DFT results

PBE gives SrPbAsI in Pmm2 (at 1 GPa) a V/N of 45.6 Å³ per atom.